DFT results

Compound  System  Theory  Result
third intermediate in the aqueous cleavage of the Si-O bond of Si(OSiH3)2(O⁻)-OSiH3 (a cluster model of SiO2 in an alkali) by water (helped by H3PO4)  3 further explicit waters, etchant at 1 mol/L, associative path; at this point: adduct  ωB97M-V/SMD//B3LYP-D4  Si-O Wiberg bond order (bond to the leaving group) 0.35; intrinsic atomic orbital charge on the central Si 1.87 e; intrinsic atomic orbital charge on the leaving O -0.85 e
the fourth transition state in the aqueous cleavage of the Si-O bond of Si(NH2)3-OSiH3 (a cluster model of silicon oxynitride) by HF2⁻ with NH4⁺  3 further explicit waters, etchant at 1 mol/L, its parts already together, associative path; at this point: Si-O breaks and H transfer  ωB97M-V/SMD//B3LYP-D4  Si-O Wiberg bond order (bond to the leaving group) 0.07; intrinsic atomic orbital charge on the central Si 1.84 e; intrinsic atomic orbital charge on the leaving O -0.92 e
the first intermediate in the aqueous cleavage of the Si-O bond of Si(OSiH3)2(O⁻)-OSiH3 (a cluster model of SiO2 in an alkali) by acid hydrolysis with H3O⁺  3 further explicit waters, etchant at 1 mol/L, associative path; at this point: adduct  ωB97M-V/SMD//B3LYP-D4  Si-O Wiberg bond order (bond to the leaving group) 0.68; intrinsic atomic orbital charge on the central Si 1.87 e; intrinsic atomic orbital charge on the leaving O -1.02 e
intermediate 3 for the H$_3$PO$_4$-mediated scission of the Si–O bond in SiF$_3$–OSi(OH)$_3$ (model cluster for SiO$_2$) in water  2 further explicit waters, etchant at 1 mol/L, associative path; at this point: adduct  ωB97M-V/SMD//B3LYP-D4  Si-O Wiberg bond order (bond to the leaving group) 0.37; intrinsic atomic orbital charge on the central Si 1.96 e; intrinsic atomic orbital charge on the leaving O -0.86 e
first transition state in the aqueous cleavage of the Si-O bond of Si(OH)3-OH by HF2⁻  6 further explicit waters, etchant at 1 mol/L, associative path; at this point: Si-F forms  ωB97M-V/SMD//B3LYP-D4  Si-O Wiberg bond order (bond to the leaving group) 0.69; intrinsic atomic orbital charge on the central Si 1.91 e; intrinsic atomic orbital charge on the leaving O -0.89 e; Si-F Wiberg bond order (forming bond) 0.23
the transition state in the aqueous cleavage of the Si-O bond of Si(CH2CH2CF3)(CH3)2-OSiH3 (a cluster model of a silylated oxide or low-k film) by water (helped by H3PO4)  3 further explicit waters, etchant at 1 mol/L, direct path with no adduct; at this point: Si-O forms, Si-O breaks and 2 H transfers  ωB97M-V/SMD//B3LYP-D4  Si-O Wiberg bond order (bond to the leaving group) 0.22; intrinsic atomic orbital charge on the central Si 1.50 e; intrinsic atomic orbital charge on the leaving O -0.88 e; Si-O Wiberg bond order (forming bond) 0.43
2nd intermediate of water, aided by H$_3$PO$_4$, cleaving the Si–O bond of Si(OH)$_3$–OSi(OH)F$_2$ (cluster model, SiO$_2$) in aqueous solution  3 further explicit waters, etchant at 1 mol/L, associative path; at this point: adduct  ωB97M-V/SMD//B3LYP-D4  Si-O Wiberg bond order (bond to the leaving group) 0.44
third intermediate (INT3) in the aqueous cleavage of the Si-O bond of Si(OSiH$_3$)F$_2$-OSiH$_3$, a cluster model of SiO$_2$, by the HF$_2$⁻ anion  no further explicit waters, etchant at 1 mol/L, associative path; at this point: adduct  ωB97M-V/SMD//B3LYP-D4  Si-O Wiberg bond order (bond to the leaving group) 0.29; intrinsic atomic orbital charge on the central Si 1.98 e; intrinsic atomic orbital charge on the leaving O -0.81 e
third intermediate in the aqueous cleavage of the Si-O bond of Si(OSiH3)3-OH (a cluster model of SiO2) by water (helped by ethylenediamine)  3 further explicit waters, etchant at 1 mol/L, associative path; at this point: adduct  ωB97M-V/SMD//B3LYP-D4  Si-O Wiberg bond order (bond to the leaving group) 0.42; intrinsic atomic orbital charge on the central Si 1.85 e; intrinsic atomic orbital charge on the leaving O -0.74 e
first transition state in the aqueous cleavage of the Si-O bond of SiF-O at a bridgehead of the cage Si(OSiH2O)3SiH (a cluster model of SiO2) by HF  3 further explicit waters, etchant at 1 mol/L, associative path; at this point: Si-F forms and H transfer  ωB97M-V/SMD//B3LYP-D4  Si-O Wiberg bond order (bond to the leaving group) 0.71; intrinsic atomic orbital charge on the central Si 1.97 e; intrinsic atomic orbital charge on the leaving O -1.01 e; Si-F Wiberg bond order (forming bond) 0.19
fifth transition state in the aqueous cleavage of the Si-O bond of SiF3-OSiH3 (a cluster model of SiO2) by F⁻  6 further explicit waters, etchant at 1 mol/L, associative path; at this point: Si-O breaks  ωB97M-V/SMD//B3LYP-D4  Si-O Wiberg bond order (bond to the leaving group) 0.10; intrinsic atomic orbital charge on the central Si 2.02 e; intrinsic atomic orbital charge on the leaving O -0.88 e
Si(OH)$_3$-OSiH$_3$ cluster model of SiO$_2$ at the second transition state of silicon–oxygen bond scission by OH⁻ in aqueous medium  6 further explicit waters, etchant at 1 mol/L, associative path; at this point: Si-O breaks  ωB97M-V/SMD//B3LYP-D4  Si-O Wiberg bond order (bond to the leaving group) 0.25; intrinsic atomic orbital charge on the central Si 1.88 e; intrinsic atomic orbital charge on the leaving O -1.03 e
first intermediate in the aqueous cleavage of the Si-O bond of Si(OH)3-OH by water  4 further explicit waters, in pure water, associative path; at this point: adduct  ωB97M-V/SMD//B3LYP-D4  Si-O Wiberg bond order (bond to the leaving group) 0.55; intrinsic atomic orbital charge on the central Si 1.86 e; intrinsic atomic orbital charge on the leaving O -0.91 e
the second intermediate in the aqueous cleavage of the Si-O bond of SiF-O at a corner of the prism Si6O9, on the edge between its two triangles, whose other corners bear H (a cluster model of SiO2) by water (helped by H3PO4)  3 further explicit waters, etchant at 1 mol/L, associative path; at this point: adduct  ωB97M-V/SMD//B3LYP-D4  Si-O Wiberg bond order (bond to the leaving group) 0.62; intrinsic atomic orbital charge on the central Si 1.91 e; intrinsic atomic orbital charge on the leaving O -1.00 e
the first intermediate in the aqueous cleavage of the Si-O bond of SiF3-OSiH3 (a cluster model of SiO2) by H3PO4  no further explicit waters, etchant at 1 mol/L, associative path; at this point: adduct  ωB97M-V/SMD//B3LYP-D4  Si-O Wiberg bond order (bond to the leaving group) 0.67; intrinsic atomic orbital charge on the central Si 2.04 e; intrinsic atomic orbital charge on the leaving O -1.01 e
initial intermediate of aqueous acid hydrolysis with H$_3$O⁺ of the Si-O bond in Si(OSiH$_3$)(OH)$_2$-OSiH$_3$, a cluster model for SiO$_2$  6 further explicit waters, etchant at 1 mol/L, associative path; at this point: adduct  ωB97M-V/SMD//B3LYP-D4  Si-O Wiberg bond order (bond to the leaving group) 0.57; intrinsic atomic orbital charge on the central Si 1.87 e; intrinsic atomic orbital charge on the leaving O -1.01 e